Simulation summary

zincite (ZnO), zinc self-interstitial, in the q = +2 charge state by r2SCAN meta-GGA (remark: such values missed their lab check, which had only other elements) -> initial-state Zn 2p core-level shift ΔE$_B$ with respect to the perfect crystal for the atom at 0.0 Å from the defect centre 2.28 eV, initial-state Zn 2p core-level binding-energy shift relative to the perfect crystal, averaged over 3 atoms 2.4 Å from the defect center 1.71 eV, initial-state Zn 2p core-level binding-energy shift relative to the perfect crystal, averaged over 3 atoms 2.7 Å from the defect center 1.22 eV, initial-state Zn 2p core-level binding-energy shift relative to the perfect crystal, averaged over 3 atoms 3.8 Å from the defect center 0.78 eV
InGaZnO$_4$ [P2/m], gallium-site vacancy paired with a hafnium atom occupying an indium lattice site, Ga and Zn arranged in rows, -2 charge state, 6-fold oxygen-coordinated In site, bond lengths 2.15 to 2.21 Å by r2SCAN meta-GGA (remark: such values missed their lab check, which had only other elements) -> initial-state Zn 2p core-level shift ΔE$_B$ with respect to the perfect crystal for the atom at 2.9 Å from the defect centre -0.66 eV, initial-state Ga 2p core-level shift ΔE$_B$ with respect to the perfect crystal for the atom at 2.9 Å from the defect centre -0.73 eV, initial-state Zn 2p core-level shift ΔE$_B$ with respect to the perfect crystal for the atom at 3.9 Å from the defect centre -0.36 eV, initial-state Ga 2p core-level shift ΔE$_B$ with respect to the perfect crystal for the atom at 4.4 Å from the defect centre -1.16 eV, initial-state Zn 2p core-level shift ΔE$_B$ with respect to the perfect crystal for the atom at 4.4 Å from the defect centre -1.11 eV